Simulation summary

monoclinic P21/c Hf$_{0.5}$Zr$_{0.5}$O$_{2}$ with 3.12% cation-site Mg doping and 1.56% of O sites vacant for charge compensation, clamped to the polar phase's (001) plane at +3% biaxial strain, in its own lowest orientation, one quasi-random Zr16Hf15MgO63 cell | r²SCAN (remark: not checked against measurements) | pseudocubic lattice parameter, shortest axis 5.110 Å | intermediate pseudocubic lattice constant 5.201 Å | longest pseudocubic lattice parameter 5.416 Å
reaction Rh(C2H4)2Cp(g) + 5/4 chd(g) → Rh(s) + 25/12 C6H6(g) + 2 C2H4(g) + 5/4 H2(g), chd: 1,3-cyclohexadiene | CCSD(T) with measured sublimation enthalpies | change in enthalpy on reaction, ΔH, at 298 K -0.74 eV
transition state of the gas-phase protolysis Ru(EtCp)(dmpd) + HI → Ru(EtCp)I + Hdmpd, singlet path, step 1 of 2; Hdmpd: 2,4-dimethyl-1,3-pentadiene, dmpd: 2,4-dimethylpentadienyl | ωB97X-D3(BJ) | H–C separation for the bond created by the reaction 1.59 Å | MBO(H–C) for the bond formed during the reaction 0.25
reaction ReI(g) → Re(g) + I(g) | PBE0-D3(BJ)//ωB97X-D3(BJ) (remark: not checked against measurements; includes a large, rough spin-orbit shift; a ground state's spin is unsure) | bond dissociation energy at 0 K 2.31 eV
rearranged form of bare C54-TiSi2(001), after adsorbing 0.6 H per nm², 1.57 nm² cell | r2SCAN+rVV10 (remark: from a provisional projection) | mean ICOHP of the intact back bonds to Si, Ti before the modification (surface Si bonded to 1 H of the added atoms) -2.54 eV | mean ICOHP of the intact back bonds to Si, Ti after the modification (surface Si bonded to 1 H of the added atoms) -2.47 eV
m-HfO$_{2}$, vanadium at the hafnium position, net spin 1 μB at charge 0 and 2 μB at charge -1 | HSE (remark: the host also self-traps holes; such values missed their lab check) | FWHM at 0 K of the luminescence from hole capture by a centre of charge -1 0.52 eV
amorphous InGaZnO4 of low density (4.75 g/cm³), O atom (bonded to 2 In and 2 Zn; 2.70 Å from the defect) at an O vacancy holding one H (charge +1; as H on metal; the missing O was bonded to 1 In and 3 Zn; nearest metals Zn at 1.9 Å, In at 1.9 Å, Zn at 2.0 Å, Zn at 3.1 Å and Zn at 3.2 Å) | r²SCAN (remark: not checked against measurements; a learned potential made the glass; without the cell's charged background, about 0.2 eV higher per unit of positive charge; with the core hole its sign may differ) | initial-state O 1s core-level shift (CLS) from the mean O binding energy in the defect-free film 0.06 eV | defect-induced initial-state shift in the O 1s binding energy of the same atom -0.04 eV
bare monoclinic ZrO2(-111), ordered monolayer of the carboxylic acid C19H38O2 (R-COOH → RCOO* + H*, R = octadecyl, H* on a surface anion), 2.25 molecules per nm², 1 per cell | BEEF-vdW on rev-vdW-DF2 geometries (remark: this kind of calculation missed its lab check; such changes were mostly too negative) | WF shift vs. uncoated substrate (flat-band vacuum-level step) -1.13 eV
Mo in Im$\bar{3}$m, No. 229, unsupported (111) film with a thickness of 1.82 nm, made, 20 atomic layers, 300 K, current along [10-1] | RPBE on rescaled r2SCAN geometries (remark: not checked against measurements) | ballistic Landauer conductance per unit width at μ − E$_{F}$ = -0.2 eV 12.8 G₀/nm | ballistic Landauer conductance per unit width at μ − E$_{F}$ = -0.1 eV 10.1 G₀/nm | ballistic Landauer conductance per unit width at μ − E$_{F}$ = +0.1 eV 9.89 G₀/nm | ballistic Landauer conductance per unit width at μ − E$_{F}$ = +0.2 eV 11.8 G₀/nm
amorphous In-Ga-Zn oxide (In:Ga:Zn = 2:1:3), H atom (of a hydroxyl; nearest O at 0.970 and 1.98 Å; its O has Zn at 1.89 Å (which has 4 O), Zn at 2.04 Å (5 O), In at 2.30 Å (6 O)) at interstitial H (charge +1; as a hydroxyl; nearest metals Zn at 2.3 Å, Zn at 2.4 Å, Ga at 2.5 Å, In at 2.9 Å and In at 2.9 Å) | HSE06 on r2SCAN geometries (remark: such values missed their lab check, which had only other elements; a learned potential made the glass) | ²H NMR quadrupolar coupling parameter C_Q 0.284 MHz | quadrupolar asymmetry parameter η$_{Q}$ 0.04
a-Al$_{2}$O$_{3}$ with a surface OH coverage of 7.2 per nm², reaction OH* + Si(nBu)(OH)3 → C4H11O3Si* + H2O (Si(nBu)(OH)3 = butyltrihydroxysilane), 1.11 nm² cell, gas at 10 Pa | transition-state theory on HSE06-D3(BJ)//r2SCAN+rVV10 (remark: not checked against measurements; one patch of a glass that a learned potential made; the slab has a lower form; with estimated vibrations) | E$_{a}$,des of the gaseous product at 250 °C (Arrhenius) 0.88 eV | log10 of the rate coefficient for desorption of the gaseous product in s⁻¹ at 250 °C 7.7
formation of [Ru(C$_{4}$H$_{4}$NO$_{2}$)(H$_{2}$O)$_{5}$]²⁺ from [Ru(H$_{2}$O)$_{6}$]³⁺ and C$_{4}$H$_{4}$NO$_{2}$⁻ in aqueous solution with release of H$_{2}$O, ligand, in any protonation state: succinimidate | ωB97M-V/SMD//B3LYP-D4 with 12 explicit outer waters (remark: this method missed its lab check; the method's mean absolute error on like measurements is 1.8 log units; a structure keeps a stray imaginary mode) | log10 K$_{assoc}$ at T = 25 °C 14.3 | ΔG° of reaction at 25 °C -81.5 kJ mol⁻¹